First-principles data

BaPbGe2 (C2/m) was studied in DFT-PBE (remark: doubtful: the cell and its end members may not have kept one structure), where its ΔH_mix relative to BaPb3 (R-3m) and BaGe3 (R-3m) equals 55.63 meV/atom.